Computed values

formula	case	functional	remark	result
hydrogen loss from adsorbed HCOOH (HCOOH* → COOH* + H*) on the Rh(111) slab carrying 1.9 preadsorbed C5H4Me groups per nm²	1.57 nm² cell	harmonic transition-state theory on RPBE//rev-vdW-DF2	any barrier to entering the layer is left out	log₁₀ of the reaction probability per gas-surface collision at 300 °C, without blocking by the layer -8.9
*CH₃CH₂I → *CH₂CH₂I + *H on CO*-precovered Ir(111), 7.8 CO* nm⁻²	1.03 nm² cell	harmonic transition-state theory on RPBE//rev-vdW-DF2	the barrier may be too high, as the path starts above the reactants' lowest state; the layer rearranges into a higher form than its reference, and a lower one may exist	log₁₀ of the reaction probability per gas-surface collision at 300 °C, without blocking by the layer -30.6
Al(C₂H₅)₃_ads → Al(C₂H₅)₂_ads + C₂H₅_ads on the Al/Rh-terminated (110) face of RhAl (areal density of preadsorbed Rh = 15.8 nm⁻²)	1.01 nm² cell	harmonic transition-state theory on r2SCAN+rVV10//rev-vdW-DF2	the same calculation in rev-vdW-DF2 missed its lab check on clean surfaces' barriers; may be too fast, as any rise to the separated fragments isn't counted	base-10 logarithm of the reactive sticking coefficient at 300 °C 0.0
*CH₃OH → *CH₃O + *H on C₆H₆*-precovered Mo(321), 1.2 C₆H₆* nm⁻²	1.67 nm² cell	harmonic transition-state theory on r2SCAN+rVV10//rev-vdW-DF2	the same calculation in rev-vdW-DF2 missed its lab check on clean surfaces' barriers; any barrier to entering the layer is left out	log₁₀ of the reaction probability per gas-surface collision at 300 °C, without blocking by the layer 0.0
surface reaction Si₃H₈_ad → SiH₃SiH₂SiH₂_ad + H_ad on Si-terminated WSi₂(112) (tetragonal phase) in the presence of 6.4 coadsorbed Br per nm²	1.24 nm² cell	harmonic transition-state theory on r2SCAN+rVV10//rev-vdW-DF2	the same calculation in rev-vdW-DF2 missed its lab check on clean surfaces' barriers; the layer has a lower arrangement that the search missed; the surface itself rearranges; the layer rearranges into a higher form than its reference, and a lower one may exist; the saddle is mainly another motion than the bond's breaking	log₁₀ of the reaction probability per gas-surface collision at 300 °C, without blocking by the layer -10.7
reaction AlCl3* → AlCl2* + Cl* on Al-terminated θ-CuAl2(001) precovered with 2.2 hfac per nm²	1.83 nm² cell, hfac: hexafluoroacetylacetonate	harmonic transition-state theory on rev-vdW-DF2	this method missed its lab check on clean surfaces' barriers; the surface itself rearranges; counts from the reactant's rearranged layer; the search may have missed a lower arrangement of the layer; may be too fast, as any rise to the separated fragments isn't counted	log₁₀ of the reaction probability per gas-surface collision at 300 °C, without blocking by the layer 0.0
reaction Ru(EtCp)(dmpd)* → Ru(CH3C(CH2)CHC(CH2)CH2)(EtCp)* + H* on Ru(10-15) precovered with 5.9 CO per nm²	1.69 nm² cell, dmpd: 2,4-dimethylpentadienyl	harmonic transition-state theory on r2SCAN+rVV10//rev-vdW-DF2	the same calculation in rev-vdW-DF2 missed its lab check on clean surfaces' barriers; any barrier to entering the layer is left out; may be too fast, as any rise to the separated fragments isn't counted	log₁₀ of the reaction probability per gas-surface collision at 300 °C, without blocking by the layer 0.0
reaction SiH3CH3* → CH3* + SiH3* on Si-terminated PtSi(011) (axes b < a < c) precovered with 17.7 Pt per nm²	1.58 nm² cell	harmonic transition-state theory on RPBE//rev-vdW-DF2	only an estimate, as no saddle converged	base-10 logarithm of the reactive sticking coefficient at 300 °C -14.0
reaction Ru(chd)(CO)3* → Ru(cyclo[CH2CHCHCHCHCH])(CO)3* + H* on Al-terminated RuAl(100) precovered with 16.1 H per nm²	1.61 nm² cell, chd: 1,3-cyclohexadiene	harmonic transition-state theory on optB88-vdW//rev-vdW-DF2	the same calculation in rev-vdW-DF2 missed its lab check on clean surfaces' barriers; any barrier to entering the layer is left out; may be too fast, as any rise to the separated fragments isn't counted	log₁₀ of the reaction probability per gas-surface collision at 300 °C, without blocking by the layer 0.0
the reaction Co(acac)2* → Co(acac)* + acac* on Si-terminated CoSi2(111) precovered with 2.7 N(CH3)2 per nm²	1.49 nm² cell, acac: acetylacetonate	harmonic transition-state theory on RPBE//rev-vdW-DF2	may be too fast, as any rise to the separated fragments isn't counted	log₁₀ of the reaction probability per gas-surface collision at 300 °C, without blocking by the layer -17.0
the reaction Ni(acac)2* → Ni(acac)* + acac* on Ni/Si-terminated NiSi(111) precovered with 5.2 Cl per nm²	1.54 nm² cell, acac: acetylacetonate	harmonic transition-state theory on optB88-vdW//rev-vdW-DF2	the same calculation in rev-vdW-DF2 missed its lab check on clean surfaces' barriers; the layer rearranges into a higher form than its reference, and a lower one may exist; the search may have missed a lower arrangement of the layer; a lower path may have been missed; any barrier to entering the layer is left out; the saddle is mainly another motion than the bond's breaking; may be too fast, as any rise to the separated fragments isn't counted; DFT didn't follow the whole path	log₁₀ of the reaction probability per gas-surface collision at 300 °C, without blocking by the layer 0.0
the reaction Ni(iPr-amd)2* → Ni(CH3CH(CH2)NC(CH3)NCH(CH3)CH3)(iPr-amd)* + H* on Al/Ni-terminated NiAl(110) precovered with 8.5 H per nm²	1.64 nm² cell, iPr-amd: N,N'-diisopropylacetamidinate	harmonic transition-state theory on optB88-vdW//rev-vdW-DF2	the same calculation in rev-vdW-DF2 missed its lab check on clean surfaces' barriers; the barrier may be too low, as DFT didn't follow the whole path; any barrier to entering the layer is left out; may be too fast, as any rise to the separated fragments isn't counted	log₁₀ of the reaction probability per gas-surface collision at 300 °C, without blocking by the layer -2.1